Simulation summary

Q: What does DFT (PBEsol) give for the (110) CsCl-type RbCl surface (11.0 Å film)?
A: The film thickness t from the outermost nuclear positions is 8.209 angstrom and the minimum atomic pair distance r_min is 3.317 angstrom.

Q: What does DFT (PBE) give for the (110) surface of Na4H3F [P4/mmm] (7.2 Å film)?
A: The film thickness t from the outermost nuclear positions is 4.883 angstrom and the minimum atomic pair distance r_min is 2.339 angstrom.

Task: estimate the DFT (PBEsol) result for the (110) Rb₄HCl₃ surface [P4/mmm] (16.1 Å film).
Answer: film thickness t from the outermost nuclear positions 13.08 angstrom and minimum atomic pair distance r_min 2.930 angstrom

Q: What does DFT (PBEsol) give for the (110) KHS surface [P2₁/m] (9.5 Å film)?
A: The film thickness t from the outermost nuclear positions is 8.777 angstrom and the minimum atomic pair distance r_min is 1.357 angstrom.

Q: What does DFT (PBEsol) give for the (001) Rb₂CaH₄ surface [I4/mmm] (14.6 Å film)?
A: The film thickness t from the outermost nuclear positions is 11.87 angstrom and the minimum atomic pair distance r_min is 2.220 angstrom.

Q: What does DFT (PBEsol) give for the (110) MgZnHF₃ surface [Cmcm] (4.5 Å film)?
A: The film thickness t from the outermost nuclear positions is 3.079 angstrom and the minimum atomic pair distance r_min is 1.536 angstrom.

Task: estimate the DFT (PBEsol) result for the (100) ferroelectric orthorhombic ZrO₂ surface (5.3 Å film).
Answer: film thickness t from the outermost nuclear positions 4.485 angstrom

Q: What does DFT (PBE) give for the (0001) trigonal Te surface [P3₁21] (7.9 Å film)?
A: The film thickness t from the outermost nuclear positions is 5.160 angstrom.

Q: What does DFT (PBE) give for the (112̄0) K₂HCl surface [R3̄m] (6.4 Å film)?
A: The film thickness t from the outermost nuclear positions is 4.574 angstrom and the minimum atomic pair distance r_min is 2.783 angstrom.

Task: estimate the DFT (PBE) result for the (11-20) surface of Ca2NH [P-3m1] (5.3 Å film).
Answer: film thickness t from the outermost nuclear positions 3.364 angstrom and minimum atomic pair distance r_min 2.151 angstrom

Task: estimate the DFT (PBEsol) result for the (110) cubic LaH₃ surface (11.7 Å film).
Answer: film thickness t from the outermost nuclear positions 10.18 angstrom and minimum atomic pair distance r_min 2.224 angstrom

Task: estimate the DFT (PBE) result for the (101) surface of ε-TiH2 [I4/mmm] (7.6 Å film).
Answer: film thickness t from the outermost nuclear positions 6.732 angstrom and minimum atomic pair distance r_min 1.875 angstrom

Task: estimate the DFT (PBEsol) result for the (111) Ca₂OsH₆ surface [Fm3̄m] (4.1 Å film).
Answer: film thickness t from the outermost nuclear positions 2.054 angstrom and minimum atomic pair distance r_min 1.722 angstrom

Q: What does DFT (PBE) give for the (001) α-MgH₂ surface [P4₂/mnm] (12.0 Å film)?
A: The film thickness t from the outermost nuclear positions is 10.77 angstrom and the minimum atomic pair distance r_min is 1.834 angstrom.

Task: estimate the DFT (PBEsol) result for the (112̄0) NaNbO₃ surface [R3c] (8.2 Å film) (remark: doubtful).
Answer: film thickness t from the outermost nuclear positions 8.711 angstrom and minimum atomic pair distance r_min 1.755 angstrom

Q: What does r2SCAN meta-GGA give for the (111) AcH₂ surface [Fm3̄m] (10.1 Å film)?
A: The film thickness t from the outermost nuclear positions is 8.525 angstrom and the minimum atomic pair distance r_min is 2.437 angstrom.

Q: What does DFT (PBEsol) give for the (112̄0) AgHF₂ surface [R3̄m] (7.4 Å film)?
A: The film thickness t from the outermost nuclear positions is 5.535 angstrom and the minimum atomic pair distance r_min is 1.142 angstrom.

Q: What does DFT (PBE) give for the (001) facet of aurostibite (AuSb₂) (6.8 Å film) (remark: doubtful: the cells may differ in a second way, such as a distortion that only some of them made, so their differences needn't come from the stated change)?
A: The film thickness t from the outermost nuclear positions is 4.988 angstrom.

Task: estimate the DFT (PBEsol) result for the (100) HInO₂ surface [Pmn2₁] (6.6 Å film).
Answer: film thickness t from the outermost nuclear positions 5.305 angstrom and minimum atomic pair distance r_min 1.072 angstrom

Q: What does DFT (PBEsol) give for the (101̄0) NaLi₂H₃ surface [P3̄m1] (7.9 Å film)?
A: The film thickness t from the outermost nuclear positions is 7.092 angstrom and the minimum atomic pair distance r_min is 1.764 angstrom.

Task: estimate the DFT (PBE) result for the (110) LiH surface [Fm3̄m] (5.7 Å film).
Answer: film thickness t from the outermost nuclear positions 4.167 angstrom and minimum atomic pair distance r_min 1.862 angstrom

Task: estimate the DFT (PBE) result for the (11-20) surface of Li2TaNbO6 [R-3] (5.2 Å film).
Answer: film thickness t from the outermost nuclear positions 4.782 angstrom and minimum atomic pair distance r_min 1.782 angstrom

Q: What does r2SCAN meta-GGA give for the (100) tetragonal KHF₂ surface (10.9 Å film)?
A: The film thickness t from the outermost nuclear positions is 9.891 angstrom and the minimum atomic pair distance r_min is 1.065 angstrom.

Q: What does DFT (PBEsol) give for the (010) alpha-HGaO₂ surface (6.0 Å film)?
A: The film thickness t from the outermost nuclear positions is 5.015 angstrom and the minimum atomic pair distance r_min is 1.038 angstrom.